At the PBEsol on HSE06 geometries level, the V_O-Mg_Si complex in low quartz (silica) (charge +1, spin 1/2, about C1 symmetry, nucleus: O with 2 Si at 1.60 to 1.63 Å, 2.51 Å from the atom with the most spin) (remark: HSE06, which gave the structure, may spread the hole too far) shows an isotropic ¹⁷O hyperfine coupling a of -0.85 MHz, an axial ¹⁷O hyperfine coupling b (A∥ = a + 2b) of -11.7 MHz, a quadrupole coupling eQVzz/h of ¹⁷O of -4.82 MHz and a net spin on the atom (in its Voronoi cell) of 0.070 electrons.
According to ωB97M-V/SMD//B3LYP-D4, F⁻-mediated splitting of Ge(SiH3)(OH)2-SiH3 (SiGe model cluster) at its Ge–Si bond under aqueous conditions (1 further explicit water, etchant at 1 mol/L, associative path) (remark: this method missed its lab check; with so few waters the separated reactants lie too high, so the etchant seems too reactive) has an electronic energy of the reactant complex relative to the separated reactants of -53.1 kJ/mol, an electronic energy of the first transition state relative to the separated reactants (Ge-F forms) of -41.3 kJ/mol, an electronic energy of the first intermediate relative to the separated reactants (adduct) of -50.9 kJ/mol, an electronic energy of the second transition state relative to the separated reactants (Ge-Si breaks) of 33.6 kJ/mol, an electronic energy of the second intermediate relative to the separated reactants (with the bond broken and a new group on the center) of 40.0 kJ/mol and an electronic energy of the third transition state relative to the separated reactants (H transfer) of 57.9 kJ/mol.
According to RPBE, Ti on Co's site next to a vacancy of Co in fluorite-type CoSi2 [Fm-3m] (in the lowest form on its migration path) (remark: not checked against measurements) has a lowest principal value of the elastic dipole (positive if it expands the crystal) of 2.8 eV, a middle principal value of the elastic dipole (positive if it expands the crystal) of 4.7 eV and a highest principal value of the elastic dipole (positive if it expands the crystal) of 5.2 eV.
According to r²SCAN+rVV10, HCl adsorbed on Ru(0001), with a quarter layer of O in hcp hollows (2×2) (coverage 0.99 per nm², reacted: split into Cl (on Ru) and H (on Ru), 1 Cl-H bond opened) (remark: not checked against measurements; other products may be lower) has a reactive adsorption energy from the gas (negative if exothermic) of -1.74 eV.